formula; system; theory; remark; result
otherwise H-passivated Si(001)-2×1 surface with non-rebonded SB steps; "reaction SiH2(g) → SiH2* (addition to dangling bonds; the Si atom bridges the two sites) at two neighbouring atoms of a step's edge (bare Si and bare Si), 4.73 nm² slab cell"; r2SCAN+rVV10; -; "Si-Si distance at the transition state (a bond that the reaction forms, shorter of two) 2.30 Å; Si-Si distance at the transition state (a bond that the reaction forms, longer of two) 3.70 Å; lower limit of the transition-state imaginary frequency 106 cm-1"
H-covered Si(001)-2×1, with one C atom just under the site; reaction SiCl2(g) + H* → SiHCl2* (insertion in a surface bond) at a surface Si atom, 2.36 nm² cell; r2SCAN+rVV10; -; "TS distance between the two Si atoms that become bonded 2.36 Å; TS distance between the Si and H atoms that become bonded 1.65 Å; TS bond length of the Si–H bond that is cleaved 1.84 Å; lower limit of the transition-state imaginary frequency 313 cm-1"
strained Si0.5Ge0.5(001)-(2×1):H, lattice-matched in plane to Si (−2.0%), with the reaction site excluded from the H coverage; "reaction Si2H6(g) → SiH3* + SiH3* (dissociative adsorption; SiH3 goes to the Si atom and SiH3 to the Ge atom) at the two atoms of one dimer (bare Si and bare Ge), 2.36 nm² slab cell"; r2SCAN+rVV10; one random arrangement of the alloy; "TS distance between the two Si atoms that become bonded 2.50 Å; TS distance between the Si and Ge atoms that become bonded 2.59 Å; transition-state interatomic distance of the Si–Si bond broken in the reaction 2.49 Å; lower limit of the transition-state imaginary frequency 163 cm-1"